Calculated properties

formula, space group, case, theory, remark, result
4H-carborundum, "P6_3mc, No. 186", "Sn substitutional on C, 4H polytype, hexagonal (h) C site, charge +1, 1 unpaired electron, no free-carrier scattering, 1e20 defects/cm³", PBEsol (partly with r2SCAN force constants) + T-matrix and Boltzmann transport, "the same calculation in r2SCAN missed its lab check on dopants that give free carriers; leaves out scattering by the defect's spin or reorientation; rough, as its electronic state depends on the k-points; sensitive to a small gap between the defect's levels", mean phonon-defect scattering rate from the mass change alone (2 THz) 1.6 ns⁻¹; mean phonon-defect scattering rate from the mass change alone (3 THz) 13 ns⁻¹; mean phonon-defect scattering rate from the mass change alone (4 THz) 110 ns⁻¹; mean phonon-defect scattering rate from the mass change alone (6 THz) 220 ns⁻¹; mean phonon-defect scattering rate from the mass change alone (8 THz) 70 ns⁻¹; mean phonon-defect scattering rate from the mass change alone (12 THz) 83 ns⁻¹
corundum (aluminium oxide), -, "W substitutional on Al, charge +3, no free-carrier scattering, 1e20 defects/cm³", r2SCAN + T-matrix and Boltzmann transport, this method missed its lab check on dopants that give free carriers, mean phonon-defect scattering rate from the mass change alone (2 THz) 4.2 ns⁻¹; mean phonon-defect scattering rate from the mass change alone (3 THz) 66 ns⁻¹; mean phonon-defect scattering rate from the mass change alone (4 THz) 570 ns⁻¹; mean phonon-defect scattering rate from the mass change alone (6 THz) 87 ns⁻¹; mean phonon-defect scattering rate from the mass change alone (8 THz) 70 ns⁻¹; mean phonon-defect scattering rate from the mass change alone (12 THz) 43 ns⁻¹
zinc-blende aluminium arsenide, -, "Ga substitutional on Al, neutral, 1e20 defects/cm³", PBEsol (partly with r2SCAN force constants) + T-matrix and Boltzmann transport, the same calculation in r2SCAN missed its lab check, mean phonon-defect scattering rate from the mass change alone (0.5 THz) 0.0067 ns⁻¹; mean phonon-defect scattering rate from the mass change alone (1 THz) 0.14 ns⁻¹; mean phonon-defect scattering rate from the mass change alone (1.5 THz) 1.2 ns⁻¹; mean phonon-defect scattering rate from the mass change alone (2 THz) 11 ns⁻¹; mean phonon-defect scattering rate from the mass change alone (3 THz) 15 ns⁻¹; mean phonon-defect scattering rate from the mass change alone (4 THz) 12 ns⁻¹
wurtzite AlN, P63mc, "Mo on Al's site, charge +1, 2 unpaired electrons, no free-carrier scattering, 1e20 defects/cm³", PBEsol (partly with r2SCAN force constants) + T-matrix and Boltzmann transport, the same calculation in r2SCAN missed its lab check on dopants that give free carriers; leaves out scattering by the defect's spin or reorientation, mean phonon-defect scattering rate from the mass change alone (2 THz) 1.2 ns⁻¹; mean phonon-defect scattering rate from the mass change alone (3 THz) 9.4 ns⁻¹; mean phonon-defect scattering rate from the mass change alone (4 THz) 69 ns⁻¹; mean phonon-defect scattering rate from the mass change alone (6 THz) 140 ns⁻¹; mean phonon-defect scattering rate from the mass change alone (8 THz) 64 ns⁻¹; mean phonon-defect scattering rate from the mass change alone (12 THz) 60 ns⁻¹
diamond cubic Si, Fd-3m, "As on Si's site, charge +1, no free-carrier scattering, 1e20 defects/cm³", PBEsol (partly with r2SCAN force constants) + T-matrix and Boltzmann transport, the same calculation in r2SCAN missed its lab check on dopants that give free carriers, mean phonon-defect scattering rate from the mass change alone (1 THz) 0.10 ns⁻¹; mean phonon-defect scattering rate from the mass change alone (1.5 THz) 0.64 ns⁻¹; mean phonon-defect scattering rate from the mass change alone (2 THz) 3.0 ns⁻¹; mean phonon-defect scattering rate from the mass change alone (3 THz) 86 ns⁻¹; mean phonon-defect scattering rate from the mass change alone (4 THz) 52 ns⁻¹; mean phonon-defect scattering rate from the mass change alone (6 THz) 34 ns⁻¹
zinc-blende gallium(III) arsenide, -, "C substitutional on Ga, charge -1, no free-carrier scattering, 1e20 defects/cm³", PBEsol (partly with r2SCAN force constants) + T-matrix and Boltzmann transport, "the same calculation in r2SCAN missed its lab check on dopants that give free carriers; from a small supercell, whose images affect the defect strongly; the force constants are rough", mean phonon-defect scattering rate from the mass change alone (0.5 THz) 0.0090 ns⁻¹; mean phonon-defect scattering rate from the mass change alone (1 THz) 0.16 ns⁻¹; mean phonon-defect scattering rate from the mass change alone (1.5 THz) 1.2 ns⁻¹; mean phonon-defect scattering rate from the mass change alone (2 THz) 6.3 ns⁻¹; mean phonon-defect scattering rate from the mass change alone (3 THz) 37 ns⁻¹; mean phonon-defect scattering rate from the mass change alone (4 THz) 8.1 ns⁻¹
cubic diamond (carbon), -, "substitutional F atom, charge +1, no free-carrier scattering, 1e20 defects/cm³", PBEsol (partly with r2SCAN force constants) + T-matrix and Boltzmann transport, "the same calculation in r2SCAN missed its lab check on dopants that give free carriers; from a small supercell, whose images affect the defect strongly", mean phonon-defect scattering rate from the mass change alone (4 THz) 0.016 ns⁻¹; mean phonon-defect scattering rate from the mass change alone (6 THz) 0.088 ns⁻¹; mean phonon-defect scattering rate from the mass change alone (8 THz) 0.32 ns⁻¹; mean phonon-defect scattering rate from the mass change alone (12 THz) 2.6 ns⁻¹; mean phonon-defect scattering rate from the mass change alone (16 THz) 17 ns⁻¹; mean phonon-defect scattering rate from the mass change alone (24 THz) 24 ns⁻¹
IGZO, "R3m, No. 160", "Fe substitutional on In, ordered model, charge +2, 3 unpaired electrons, no free-carrier scattering, 1e20 defects/cm³", PBEsol (partly with r2SCAN force constants) + T-matrix and Boltzmann transport, "the same calculation in r2SCAN missed its lab check on dopants that give free carriers; leaves out scattering by the defect's spin or reorientation; the change in the bonds probably reaches beyond the atoms calculated; the real, disordered material conducts heat much less well", mean phonon-defect scattering rate from the mass change alone (0.5 THz) 0.0043 ns⁻¹; mean phonon-defect scattering rate from the mass change alone (1 THz) 0.065 ns⁻¹; mean phonon-defect scattering rate from the mass change alone (1.5 THz) 0.35 ns⁻¹; mean phonon-defect scattering rate from the mass change alone (2 THz) 0.81 ns⁻¹; mean phonon-defect scattering rate from the mass change alone (3 THz) 11 ns⁻¹; mean phonon-defect scattering rate from the mass change alone (4 THz) 17 ns⁻¹
β-gallia, -, "Al substitutional on Ga, tetrahedral Ga site, neutral, 1e20 defects/cm³", PBEsol (partly with r2SCAN force constants) + T-matrix and Boltzmann transport, the same calculation in r2SCAN missed its lab check, mean phonon-defect scattering rate from the mass change alone (1.5 THz) 0.16 ns⁻¹; mean phonon-defect scattering rate from the mass change alone (2 THz) 0.63 ns⁻¹; mean phonon-defect scattering rate from the mass change alone (3 THz) 3.4 ns⁻¹; mean phonon-defect scattering rate from the mass change alone (4 THz) 15 ns⁻¹; mean phonon-defect scattering rate from the mass change alone (6 THz) 32 ns⁻¹
cubic indium(III) phosphide, "F-43m, No. 216", "Gd substitutional on In, neutral, 1e20 defects/cm³", r2SCAN + T-matrix and Boltzmann transport, this method missed its lab check, mean phonon-defect scattering rate from the mass change alone (0.5 THz) 0.0075 ns⁻¹; mean phonon-defect scattering rate from the mass change alone (1 THz) 0.20 ns⁻¹; mean phonon-defect scattering rate from the mass change alone (1.5 THz) 3.7 ns⁻¹; mean phonon-defect scattering rate from the mass change alone (2 THz) 12 ns⁻¹; mean phonon-defect scattering rate from the mass change alone (3 THz) 6.8 ns⁻¹
BN, F-43m, "Ta on B's site, charge +2, no free-carrier scattering, 1e20 defects/cm³", r2SCAN + T-matrix and Boltzmann transport, this method missed its lab check on dopants that give free carriers, mean phonon-defect scattering rate from the mass change alone (3 THz) 8.9 ns⁻¹; mean phonon-defect scattering rate from the mass change alone (4 THz) 76 ns⁻¹; mean phonon-defect scattering rate from the mass change alone (6 THz) 590 ns⁻¹; mean phonon-defect scattering rate from the mass change alone (8 THz) 110 ns⁻¹; mean phonon-defect scattering rate from the mass change alone (12 THz) 55 ns⁻¹; mean phonon-defect scattering rate from the mass change alone (16 THz) 54 ns⁻¹
bixbyite indium sesquioxide, -, "Ga substitutional on In, S6-symmetric In site, neutral, 1e20 defects/cm³", r2SCAN + T-matrix and Boltzmann transport, this method missed its lab check, mean phonon-defect scattering rate from the mass change alone (0.5 THz) 0.0024 ns⁻¹; mean phonon-defect scattering rate from the mass change alone (1 THz) 0.037 ns⁻¹; mean phonon-defect scattering rate from the mass change alone (1.5 THz) 0.19 ns⁻¹; mean phonon-defect scattering rate from the mass change alone (2 THz) 0.67 ns⁻¹; mean phonon-defect scattering rate from the mass change alone (3 THz) 7.4 ns⁻¹; mean phonon-defect scattering rate from the mass change alone (4 THz) 16 ns⁻¹
wurtzite zinc(II) oxide, "P6_3mc, No. 186", "Ta substitutional on Zn, charge +3, no free-carrier scattering, 1e20 defects/cm³", HSE06 (partly with r2SCAN force constants) + T-matrix and Boltzmann transport, the same calculation in r2SCAN missed its lab check on dopants that give free carriers; the longest shear waves are probably too slow, mean phonon-defect scattering rate from the mass change alone (0.5 THz) 0.036 ns⁻¹; mean phonon-defect scattering rate from the mass change alone (1 THz) 0.69 ns⁻¹
zinc-blende boron monophosphide, "F-43m, No. 216", "Sn substitutional on B, charge +1, no free-carrier scattering, 1e20 defects/cm³", HSE06 (partly with r2SCAN force constants) + T-matrix and Boltzmann transport, "the same calculation in r2SCAN missed its lab check on dopants that give free carriers; from a small supercell, whose images affect the defect strongly", mean phonon-defect scattering rate from the mass change alone (1.5 THz) 0.50 ns⁻¹; mean phonon-defect scattering rate from the mass change alone (2 THz) 1.9 ns⁻¹; mean phonon-defect scattering rate from the mass change alone (3 THz) 19 ns⁻¹; mean phonon-defect scattering rate from the mass change alone (4 THz) 250 ns⁻¹; mean phonon-defect scattering rate from the mass change alone (6 THz) 130 ns⁻¹; mean phonon-defect scattering rate from the mass change alone (8 THz) 77 ns⁻¹